DFT results

r2SCAN+rVV10 run on La4SbAs2 (space group Cmcm) finished: worst-axis ρ_0λ = 82.7 ×10⁻¹⁶ Ω m²
r2SCAN+rVV10 run on Sr2Ni2Ge (space group R-3m) finished: worst-axis ρ_0λ = 50.5 ×10⁻¹⁶ Ω m²
r2SCAN+rVV10 run on Ba2AgSi (space group R3m) finished: worst-axis ρ_0λ = 952 ×10⁻¹⁶ Ω m²
r2SCAN+rVV10 run on Ba3InN (space group P-1) finished: worst-axis ρ_0λ = 386 ×10⁻¹⁶ Ω m²
r2SCAN run on La3CoGa2 (space group C2/c) finished: worst-axis ρ_0λ = 25.9 ×10⁻¹⁶ Ω m²
r2SCAN run on Y3Zn2In (space group P4/mmm) finished: worst-axis ρ_0λ = 27.3 ×10⁻¹⁶ Ω m²
r2SCAN run on Ba6Pt2AuN (space group R3) finished: worst-axis ρ_0λ = 99.1 ×10⁻¹⁶ Ω m², transport spin polarization = 7 %
r2SCAN run on CaLaAg (space group I4mm) finished: worst-axis ρ_0λ = 118 ×10⁻¹⁶ Ω m²
r2SCAN run on Ca5Al2Sn (space group I4/mcm) finished: worst-axis ρ_0λ = 89.2 ×10⁻¹⁶ Ω m²
r2SCAN+U run on Mn3In2O8 (space group P-1) finished: worst-axis ρ_0λ = 198 ×10⁻¹⁶ Ω m², transport spin polarization = 100 %
r2SCAN run on La4IrAg2 (space group C2/m) finished: worst-axis ρ_0λ = 34.9 ×10⁻¹⁶ Ω m²
r2SCAN+rVV10 run on Ba6IrN (space group C2/m) finished: worst-axis ρ_0λ = 137 ×10⁻¹⁶ Ω m²
r2SCAN run on BaLa2Pt (space group R3m) finished: worst-axis ρ_0λ = 53.4 ×10⁻¹⁶ Ω m², transport spin polarization = 13 %
r2SCAN run on Sr7Ca2 (space group P-31m) finished: worst-axis ρ_0λ = 168 ×10⁻¹⁶ Ω m², transport spin polarization = -65 %
r2SCAN run on Sr8CuIn2 (space group C2/m) finished: worst-axis ρ_0λ = 109 ×10⁻¹⁶ Ω m²
r2SCAN run on FeRuAl2 (space group I4/mmm) finished: worst-axis ρ_0λ = 35.0 ×10⁻¹⁶ Ω m²
r2SCAN+rVV10 run on Pr3RuCl3 (space group Pnma) finished: worst-axis ρ_0λ = 315 ×10⁻¹⁶ Ω m²
r2SCAN run on Nb2Mn3Ru (space group C2) finished: worst-axis ρ_0λ = 27.0 ×10⁻¹⁶ Ω m²
r2SCAN run on Ti8C5 (space group R-3m) finished: worst-axis ρ_0λ = 209 ×10⁻¹⁶ Ω m²
r2SCAN run on Sr2Ga (space group C2/m) finished: worst-axis ρ_0λ = 82.3 ×10⁻¹⁶ Ω m²
r2SCAN+rVV10 run on Ba8IrAu2 (space group C2/m) finished: worst-axis ρ_0λ = 50.5 ×10⁻¹⁶ Ω m², transport spin polarization = -7 %
r2SCAN run on CrNi3Pd4 (space group C2/m) finished: worst-axis ρ_0λ = 17.6 ×10⁻¹⁶ Ω m², transport spin polarization = 25 %